DFT results

Compound  Space group  Functional  Result
InAsSSe3  P1, triclinic  DFT-PBEsol  mean atomic volume 27.1 Å³ per atom
Pb4Zn2Se5Te  P-3m1, trigonal  MACE-MPA-0 (machine-learned potential)  frequency of the lowest Γ-point optical mode (negative values denote imaginary frequencies) -50.03 1/cm